Calculations on NiLaN2 (space group P4/mmm, No. 123) with HSE03 yield a computed band gap of 0.00 eV.
With DFT (r2SCAN), we obtain for ZnBa3O4 (space group R-3c, No. 167) a static dielectric constant of 22.9.
Calculations on Ge2Sc (space group Fmmm, No. 69) with hybrid DFT (HSE06) yield a density of states within about 0.4 eV of the Fermi level of 0.418 states/eV per atom.
With DFT-PBEsol, we obtain for MgVCl6 (space group R-3) (on the lattice of MgCrCl6) a mean distance to the nearest neighbour of 2.315 Å and a mean distance from the V site to its 6 nearest neighbours of 2.291 Å.
With DFT (r2SCAN), we obtain for CsKLi2ZrSe4 (space group P2) (-3% uniaxial strain along [100], other dimensions held) a mean distance to the nearest neighbour of 2.769 Å, a shortest distance from K to its first shell of neighbours of 3.492 Å and a longest distance from K to its first shell of neighbours of 4.455 Å.
With hybrid DFT (HSE06), we obtain for SiC (space group Imm2) a computed band gap of 1.10 eV. Experiment gives SiC (4H, P63mc) a band gap of 3.23 eV (approximate).
Calculations on SnMgO2 (space group I4mm, No. 107) ((100) in-plane biaxial strain of +1%, no out-of-plane cell relaxation) with MS2 yield a computed smallest direct gap of 2.193 eV.
Calculations on Sc2S (space group P-3m1, No. 164) (+1.2% [1-100] uniaxial strain) with DFT-PBEsol yield a lowest optical phonon at the zone centre (negative if imaginary) of 179.5 cm⁻¹.
With DFT-PBEsol, we obtain for AgYNa2I2Br4 (space group P1, No. 1) a static dielectric constant of 7.7.
Calculations on In3AlCa2O8 (space group Pm, No. 6) with DFT-PBEsol yield a static dielectric constant of 17.4.
With EAM (force field), we obtain for CuAg2Pt3 (space group P-3m1, No. 164) (-1% [11-20] uniaxial strain) a volume of 14.6 Å³/atom.
With DFT (r2SCAN), we obtain for In2Al3As5 (space group Imm2, No. 44) an electron effective mass of 0.10 m_e.
With DFT (LDA), we obtain for L12 Ni3Pt ((110) in-plane biaxial strain of +2%, no out-of-plane cell relaxation) a magnetic moment of 0.52 μB/atom. In the lab, unstrained Ni3Pt (Cu3Au type, Pm-3m) shows a saturation moment per atom of 0.415 μB (0 K, ordered state).
With DFT (r2SCAN), we obtain for Sn2AlAg3Sr6 (space group C2, No. 5) (-1% [001] uniaxial strain) (remark: without LO-TO splitting) a highest zone-center phonon of 221 cm-1.
With DFT-PBEsol, we obtain for Sc2SiGe (space group Amm2, No. 38) (+1.12% shear, axes [010] and [001]) a lowest optical phonon at the zone centre (negative if imaginary) of 149.6 cm⁻¹.
With MACE-MPA-0 (machine-learned potential), we obtain for Mg3PbTeSSe2 (space group Cm, No. 8) a shear modulus (Hill average) of 10.74 GPa, a Young's modulus (Hill average) of 29.03 GPa, a Poisson's ratio (Hill average) of 0.351, a longitudinal speed of sound in a polycrystal of 3.377 km/s, a transverse speed of sound in a polycrystal of 1.617 km/s and an elastic Debye temperature of 173.8 K.
Calculations on AuPS2 (space group Pm, No. 6) (biaxially strained by -1% in the (100) plane) with vdW-DF2 yield a volume of 24.9 Å³/atom.
Calculations on Ag2W (space group Immm, No. 71) with DFT-PBEsol yield a volume of 16.1 Å³/atom.
Calculations on Ag6TeSe6 (space group R-3m, No. 166) with HISS yield a volume of 24.1 Å³/atom.
Calculations on Mn2CaO8 (space group P-3m1, No. 164) with PET-OMat-S+D3(BJ) (machine-learned potential) (remark: without LO-TO splitting) yield a highest zone-center phonon of 1005 cm-1.
With optB86b-vdW, we obtain for RuGe2Al6 (space group P-62m) a density of states within about 0.2 eV of the Fermi level of 0.275 states/eV per atom.
Calculations on CsK2Rb2F5 (space group C2/m) with hybrid DFT (HSE06) yield a computed band gap of 7.66 eV.
With HISS+SOC, we obtain for PbLi2I4 (space group C2/m, No. 12) a computed smallest direct gap of 3.049 eV.
With PET-OMAD-S (machine-learned potential), we obtain for PtRh (space group P4/mmm, No. 123) a formation energy of -0.03 eV/atom.